Computed values

DFT (LDA) gives SnPtS4 (Imma) a volume of 21.1 Å³ per atom. r2SCAN+D3(BJ) predicts that CuNCO (Cmcm) has an orientationally averaged effective hole mass (harmonic average) of 1.125 mₑ and a max. Γ phonon freq. (computed cell) of 2158 cm⁻¹. r2SCAN+D3(BJ) gives trigonal ZrNb2MoS8 (P3m1, no. 156) a volume of 19.9 Å³ per atom. RPA@r2SCAN predicts that RhNiAl2 (Pmma) (remark: doubtful: it includes the strain energy of another functional's geometry) has a total energy with respect to the P4/mmm structure of 12.68 meV per atom. r2SCAN+D3(BJ) predicts that Zn6Se5S (P31m) has a one-third of the trace of the high-frequency dielectric tensor of 6.144, a zero-frequency electronic refractive index (directional average) of 2.479 and a ne − no of 0.025. DFT-r2SCAN gives rhombohedral ordered Sn0.5Ge0.5S0.5Te0.5 (R3m, no. 160) (biaxially strained by +2.4% in the (0001) plane, cell otherwise fixed) a calculated direct band gap of 0.727 eV. DFT-PBEsol gives Sc2Se3 (P21/m) (remark: doubtful) a one-third of the trace of the high-frequency dielectric tensor of 9.625 and a zero-frequency electronic refractive index (directional average) of 3.102. rev-vdW-DF2 gives tetragonal Au3InSb2 (I4/mmm, no. 139) a density of states N(E) averaged over approximately EF ± 0.2 eV of 0.446 states/eV per atom. MS-PBEl gives orthorhombic Ta4Pd (Fmmm, no. 69) a density of states N(E) averaged over approximately EF ± 0.2 eV of 1.028 states/eV per atom. DFT-PBEsol gives rhombohedral ordered AlAs0.2Sb0.8 (R3m, no. 160) ([0001]–[11-20] shear strain: +2.25%) a calculated direct band gap of 0.389 eV. WC gives monoclinic Ga2SeTe2 (Cc, no. 9) (remark: doubtful: it includes the strain energy of another functional's geometry) an enthalpy of formation of -0.35 eV per atom. r2SCAN+D3(BJ) gives AuZrPO5 (C2/c) a one-third of the trace of the high-frequency dielectric tensor of 3.970 and a zero-frequency electronic refractive index (directional average) of 1.992. AM05 gives tetragonal MgMnPd4Au2N2 (I4/mmm, no. 139) (remark: not the ground state) a density of states N(E) averaged over approximately EF ± 0.2 eV of 0.366 states/eV per atom, a spin polarisation of the electronic states near the Fermi level of 7.11 % and a highest spin moment of any atom of 3.306 Bohr magnetons. PBEsol+DMFT predicts that cubic LiZrRhSn (F-43m, no. 216) ((001) in-plane biaxial strain of -2.25%) has a largest paramagnetic-state d-shell local moment at long times of 0.000 Bohr magnetons and a maximum equal-time d-shell moment of 1.186 Bohr magnetons. r2SCAN+D3(BJ)-ATM gives monoclinic Ba2CaTaO6 (C2/m, no. 12) a density of states N(E) averaged over approximately EF ± 0.2 eV of 0.951 states/eV per atom. DFT-PBEsol predicts that orthorhombic La6Cu3Ni (Amm2, no. 38) (+1% strain along [010], no Poisson relaxation) (remark: without LO-TO splitting) has a highest-frequency Γ mode without LO–TO splitting of 126 cm⁻¹.